Calculated properties

crystal, system, method, remark, result
"Si(100)-2×1 saturated with coadsorbed OH and H (one pair per dimer, all OH on one side of the row)", "reaction O-H* + SiCl4 → O-SiCl3* + HCl (first ligand exchange), simulation box cross-sectional area: 1.18 nm2", r2SCAN+rVV10, "its k-points omit Γ, so the gap may be too wide", "E_LUMO − E_vac of the slab after reaction, with any gaseous byproduct removed -3.59 eV"
(101) face of low cristobalite (SiO2) bearing 4.9 F atoms per nm², "etch step (*O)SiF3 + HF(g) → *OH + SiF4(g) (HF breaking the last Si-O back bond; once the site has reacted with 2 HF), simulation box with 1.63 nm² in-plane area", HSE06-D3(BJ)//r2SCAN+rVV10, -, "E_LUMO of the reacted slab (E_vac = 0, any gas product removed) -2.08 eV"
(2×1) Si0.5Ge0.5(100) with one hydrogen atom chemisorbed on each atom of the surface dimers, "etch step (*Si)2Ge(OH)2 + H2O(g) + H2O(g) → (*Si)Ge(OH)3 + *SiH + H2O(g) (H2O breaking the Ge-Si back bond, with a second H2O as the proton's relay; once the site has reacted with 1 H2O), at the Ge atom initially bonded to two O (1.79, 1.81 Å) and two Si (2.40, 2.41 Å), 2.40 Å bond cleaved, 1.22 nm² surface cell", HSE06-D3(BJ)//r2SCAN+rVV10, "its k-points omit Γ, so the gap may be too wide; one random arrangement of the alloy", "E_LUMO of the reacted slab (E_vac = 0, any gas product removed) -3.03 eV"
Ge(111):H (1 H per top Ge), "etch step (*Ge)3GeF + HF(g) + H2O(g) → (*Ge)2GeF2 + *GeH + H2O(g) (HF breaking the Ge-Ge back bond, with H2O as the proton's relay), simulation box with 1.25 nm² in-plane area", HSE06-D3(BJ)//r2SCAN+rVV10, "its k-points omit Γ, so the gap may be too wide", "E_LUMO of the reacted slab (E_vac = 0, any gas product removed) -3.50 eV"